| crystal | space group | system | method | remark | result |
|---|---|---|---|---|---|
| Pd<sub>3</sub>Ni<sub>5</sub>Si<sub>8</sub> | Cm | +3% uniaxial strain along [001], other dimensions held | DFT-LDA | - | density of states within about 0.4 eV of the Fermi energy 0.290 states/eV per atom; strain energy per atom 10.65 meV per atom; uniaxial normal stress (compression negative) 8.654 GPa |
| HfCoNiSi<sub>2</sub> | F222 | F222 order | GGA-PBE | - | density of states within about 0.4 eV of the Fermi energy 0.654 states/eV per atom; total energy with respect to the I-4m2-ordered phase -5.743 meV per atom |
| In6PAs3Sb2 | P3m1 | -1.2% biaxial strain in the (0001) plane | GGA-PBE | - | density of states within about 0.4 eV of the Fermi energy 0.462 states/eV per atom; strain energy per atom 1.819 meV per atom; average in-plane normal stress (+ tensile, − compressive) -0.921 GPa |
| TiWMo2Si8 | I-4m2 | - | GGA-PBE | doubtful: the average over energy may be far from the value at the Fermi level itself, and can even change the other way | density of states within about 0.4 eV of the Fermi energy 0.315 states/eV per atom |
| Be<sub>12</sub>Ta | I4/mmm | - | DFT-LDA | - | density of states within about 0.4 eV of the Fermi energy 0.190 states/eV per atom |
| Si<sub>7</sub>C<sub>4</sub>Ge<sub>3</sub> | R3m | -0.75% biaxial strain in the (0001) plane | GFN1-xTB (tight binding) | - | density of states within about 0.4 eV of the Fermi energy 0.208 states/eV per atom |
| WTiV2O8 | Cmmm | - | GGA-PBE | - | density of states within about 0.4 eV of the Fermi energy 0.472 states/eV per atom; spin polarization near the Fermi level 56.64 %; highest spin magnetic moment among all atomic sites 1.049 μ_B |
| TaGeC<sub>2</sub> | P3m1 | on the lattice of TaSiC2 | revPBE | doubtful | density of states within about 0.4 eV of the Fermi energy 0.179 states/eV per atom |
| K<sub>3</sub>Re<sub>2</sub>OBr<sub>10</sub> | I4/mmm | - | GGA-PBE | - | density of states within about 0.4 eV of the Fermi energy 0.279 states/eV per atom; spin polarization near the Fermi level -52.66 %; highest spin magnetic moment among all atomic sites 1.206 μ_B |
| AlB<sub>3</sub>P<sub>4</sub> | Imm2 | - | vdW-DF | - | density of states within about 0.4 eV of the Fermi energy 0.174 states/eV per atom |
| In<sub>6</sub>As | R-3m | - | PW91 | - | density of states within about 0.4 eV of the Fermi energy 0.452 states/eV per atom |
| Nb<sub>4</sub>VSe<sub>8</sub> | P6<sub>3</sub>/mmc | at 8 GPa | GGA-PBEsol | - | density of states within about 0.4 eV of the Fermi energy 0.376 states/eV per atom; spin polarization near the Fermi level 38.60 %; highest spin magnetic moment among all atomic sites 1.308 μ_B |
| CoInNi | P3m1 | - | revPBE | - | density of states within about 0.4 eV of the Fermi energy 1.180 states/eV per atom; highest spin magnetic moment among all atomic sites 1.569 μ_B |
| W<sub>3</sub>MoSi<sub>8</sub> | C2/m | at 8 GPa | DFT-LDA | - | density of states within about 0.4 eV of the Fermi energy 0.118 states/eV per atom |
| VAsBr | Cmmm | at 1 GPa | GGA-PBEsol | - | density of states within about 0.4 eV of the Fermi energy 0.611 states/eV per atom; highest spin magnetic moment among all atomic sites 1.505 μ_B |
| Pb<sub>3</sub>Ge<sub>8</sub>C | Pm | on the lattice of Sn3Ge8C | DFT-LDA | - | density of states within about 0.4 eV of the Fermi energy 0.228 states/eV per atom |